First-principles data

1. GaSrSi (space group Pmna, #53), 2/2 superlattice: PBEsol density of states within about 0.4 eV of the Fermi energy 0.430 states/eV per atom
2. Al2GaInSc2N6 (space group P4mm, #99), 2/2 superlattice: PBEsol crystallographic density Dx 5.518 g/cc, mean distance to the closest neighbouring atom 2.056 angstrom, unit cell dimension a 3.107 angstrom, lattice parameter c 25.71 angstrom, average nearest-neighbor distance around In (CN = 6) 2.234 angstrom, average nearest-neighbor distance around Ga (CN = 6) 2.155 angstrom
3. ZrHfS2Se2 (space group P3m1, #156), 1/1 superlattice: rev-vdW-DF2 bulk modulus K 39 GPa
4. Ge4S4Se3Te (space group P3m1, #156): r2SCAN+rVV10 (remark: doubtful: it includes the strain energy of another functional's geometry) E_f -0.19 eV atom⁻¹